Computed values

Formula, Space group, Case, lab value, Method, Remark, Result
V2O5(010), #59, 5.8 Å thin film, -, PET-OMAD-S (machine-learned potential), -, surface energy γ 0.68 J m-2
Zn2MgS2Se(11-20), #156, 3.9 Å thin film, -, PBEsol+D3(BJ), -, VBM depth below vacuum 6.19 eV
ZrHfN2, #123, "ε_biaxial = +1%, strain plane (001)", -, PBEsol, -, cell length a 3.232 Å; c 4.516 Å
SnSi3O8, C2, "neutral Si vacancy (site 2 of 2), 24-atom cell", -, PBEsol, -, net spin magnetic moment per cell 4 Bohr magnetons; maximum site-projected spin moment 0.755 Bohr magnetons
MoIn, #221, -, -, PBE, -, average volume per atom 18.2 Å³ per atom
PtSSe, #11, "2D sheet, 1L", -, PBE+rVV10L, -, EA 4.44 eV
ZnMgO2(11-20), #166, 7.5 Å thin film, -, r²SCAN, -, VBM depth below vacuum 4.88 eV
Ga6Te2SeS3, -, 2D sheet, -, MACE-MPA-0 (machine-learned potential), doubtful: the cell and its end members may not have kept one structure, mixing energy relative to isostructural Ga2SeS and Ga2TeS sheets -3.215 meV atom⁻¹
HfSnO4, I41/amd, -, -, PBEsol, doubtful: it includes the strain energy of another functional's geometry, E_form -2.44 eV atom⁻¹
TiYSi(100), #129, 8.1 Å thin film, -, r²SCAN, -, DOS within ~0.2 eV of EF 0.623 states/eV per atom; spin polarization around the Fermi energy -13.71 %; maximum site-projected spin moment 0.917 Bohr magnetons
A15 GaNb3, #223, "hafnium substituting for niobium, on 1 of 24 sublattice sites", -, PBE, -, DOS within ~0.4 eV of EF 1.240 states/eV per atom
α-AlLiO2(11-20), #166, 5.7 Å thin film, -, r²SCAN, doubtful: it includes the strain energy of another functional's geometry, surface energy γ 2.17 J m-2
SnPbTe2(110), #123, 16.2 Å thin film, -, RPBE, doubtful: it includes the strain energy of another functional's geometry, surface energy γ -0.04 J m-2
ScS, #71, "ε_biaxial = -0.75%, strain plane (110)", -, r²SCAN, -, DOS within ~0.4 eV of EF 0.497 states/eV per atom
FeSi-type CoSi, -, "neutral missing silicon atom, Si-rich limit, 32-atom supercell", -, PBEsol, -, ΔEf 3.09 eV
Al3GaN4, #215, "neutral missing nitrogen atom, supercell size: 32 atoms", -, r²SCAN, -, net spin magnetic moment per cell 1 Bohr magnetons; maximum site-projected spin moment 0.155 Bohr magnetons
chalcopyrite GaCuSe2, #122, "neutral missing selenium atom, 32-atom supercell, referenced to the pure elements", -, PET-OMAD-S+D3(BJ) (machine-learned potential), -, ΔEf 2.63 eV
Ga3Se2S, -, 2D sheet, -, r²SCAN, -, EA 3.53 eV
Ba2N(10-11), #166, 10.1 Å thin film, -, r²SCAN+D3(BJ), doubtful: it includes the strain energy of another functional's geometry, surface energy γ 0.35 J m-2
CdTe, -, "film, in (110) orientation,, roughly 9 angstroms thick", -, HSE06@PBE, -, VBM depth below vacuum 5.72 eV
Al4GaP5(100), #44, 7.8 Å thin film, -, HSE06@PBE, -, VBM depth below vacuum 6.15 eV
rock-salt MgO(001), -, 4.3 Å thin film, bulk MgO (Fm-3m): band gap 7.8 eV (direct), HSE06@PBE, -, calculated band gap Eg 4.83 eV
2H-MoS2, P63/mmc, "neutral Mo vacancy, 24-atom cell", -, TPSS, doubtful, net spin magnetic moment per cell 1.941 Bohr magnetons
Pb4HfZrSn2O12, Amm2, -, -, PBEsol, -, average distance from Zr to its 6 nearest neighbors 2.085 Å